DFT results

compound, symmetry, system, method, theoretical smallest direct gap [eV]
TiS2, "R3m, rhombohedral", fixed TiSe2 cell, HSE12, 1.995
K3CsFr2Br6, "C2/m, monoclinic", -, HSE06, 5.200
Cs2B2ZrO6, "R-3m, rhombohedral", -, HSE06, 5.211
SrSe3, "P-42_1m, tetragonal", fixed SrS3 cell, PBEsol, 1.090
GaIrTiMg, "F-43m, cubic", -, LC-ωPBE, 6.134
Sc2O2S, "P-3m1, trigonal", -1.5% axial strain in the [0001] direction, WC, 2.854
Ga2CS, I-42d, -, PBEsol+D3(BJ), 1.613
TiMg6O8, "Fm-3m, cubic", -1.5% axial strain in the [001] direction, DSH, 7.749
ZrCdF6, "Fm-3m, cubic", -, LDA, 6.092
RbHS, "Cmcm, orthorhombic", -1% (001) biaxial strain, HSE06, 4.194
wurtzite-derived Mg2PN3, -, -2% (100) biaxial strain, mBJ, 6.119
BaCa2SeO6, R-3, "+2% biaxial strain in the (0001) plane, other dimensions held", LDA, 2.580
InB4NP4, R3m, -, r2SCANh, 1.553
AuSiAs, "R3m, rhombohedral", +1.5% axial strain in the [11-20] direction, TASK, 2.180
CuCdGaS3, Cm, -1.5% biaxial strain in the (001) plane, PBE0, 2.147
KCl2F, "P4/mmm, tetragonal", fixed RbCl2F cell, DD-r2SCANH, 5.961